DFT results

[optB88-vdW on rev-vdW-DF2 geometries] adsorbate-free Co(0001) surface, ordered monolayer of the phosphonic acid C18H39O3P (R-PO(OH)2 → RPO3H* + ½ H2, R = octadecyl), areal density 3.81 nm⁻², 1-molecule supercell (remark: this kind of calculation missed its lab check; such changes were mostly too negative; noisy by about 0.05 eV): work function shift ΔΦ on coating = -1.45 eV
[DD-RSH-CAM] rocksalt PbS, lithium at an interstitial site (Li_i): shortest Li–S separation, defect charge +1 = 2.46 Å